Simulation summary

LAK on r²SCAN geometries predicts that an O atom (bonded to 2 Ga and 1 Zn; 2.59 Å from the defect) at interstitial H (charge -1; as H on metal; nearest metals Zn at 1.7 Å, Ga at 1.7 Å, Ga at 2.6 Å, Ga at 2.6 Å and Ga at 3.3 Å) in non-crystalline Ga-Zn oxide of metal composition Ga:Zn = 5:1 (remark: such values missed their lab check; a learned potential made the glass; usually not the lowest form at this charge) has a ¹⁷O QCC (C_Q) of 5.16 MHz. r²SCAN gives an O atom (bonded to 3 Ga; 2.63 Å from the defect) at an O vacancy (charge +2; the missing O was bonded to 2 Ga and 1 Zn; nearest metals Ga at 2.0 Å, Ga at 2.4 Å, Zn at 2.9 Å, Ga at 3.0 Å and Zn at 3.7 Å) in non-crystalline Ga-Zn oxide of metal composition Ga:Zn = 2:1 (remark: such values missed their lab check; a learned potential made the glass; includes a lasting rearrangement of the glass) a ¹⁷O QCC (C_Q) of 5.97 MHz and a η<sub>Q</sub> of 0.83. r²SCAN predicts that an O atom (bonded to 2 In and 1 Ga; 3.68 Å from the defect) at an O vacancy holding one H (charge -1; as H on metal; the missing O was bonded to 1 In and 2 Ga; nearest metals Ga at 1.8 Å, In at 2.1 Å, Ga at 2.1 Å, Ga at 3.4 Å and Ga at 3.6 Å) in non-crystalline In-Ga oxide of metal composition In:Ga = 1:5 (remark: such values missed their lab check; a learned potential made the glass; metals trap two of the electrons, and in HSE06 such forms are almost never as stable as charge +1) has a ¹⁷O QCC (C_Q) of 5.53 MHz and a η<sub>Q</sub> of 0.72. HSE06 on r²SCAN geometries gives an O atom (bonded to 1 Ga and 2 Zn; 3.13 Å from the defect) at interstitial H (charge -1; as H on metal; nearest metals Zn at 1.7 Å, Zn at 1.7 Å, Ga at 2.6 Å, Ga at 3.0 Å and Zn at 3.4 Å) in non-crystalline Ga-Zn oxide of metal composition Ga:Zn = 1:1 (remark: such values missed their lab check; a learned potential made the glass; the structure isn't a minimum in HSE06; usually not the lowest form at this charge) a ¹⁷O QCC (C_Q) of 4.53 MHz.